Computed values

When silicon-site aluminum next to silicon-site aluminum in sinoite (Si2N2O) (charge -1, spin 1/2, about C1 symmetry, nucleus: Si with 1 O at 1.63 Å and 3 N at 1.71 to 1.73 Å, 4.33 Å from the atom with the most spin) is calculated with HSE06 (remark: the isotropic part lacks core polarization), the ²⁹Si principal hyperfine coupling constant (smallest in magnitude) is -3.57 MHz, the intermediate-magnitude principal value of the ²⁹Si hyperfine tensor is -3.65 MHz and the ²⁹Si HF tensor principal value Aii (largest in magnitude) is -5.50 MHz. When a titanium interstitial in Si (charge 0, spin 1, about C3v symmetry, nucleus: Si with 4 Si at 2.35 to 2.36 Å, 4.52 Å from the atom with the most spin, mean of 3 alike) is calculated with HSE06 (remark: the ground state is unsure; the isotropic part lacks core polarization), the ²⁹Si principal hyperfine coupling constant (smallest in magnitude) is 10.5 MHz, the intermediate-magnitude principal value of the ²⁹Si hyperfine tensor is 10.8 MHz and the ²⁹Si HF tensor principal value Aii (largest in magnitude) is 11.1 MHz.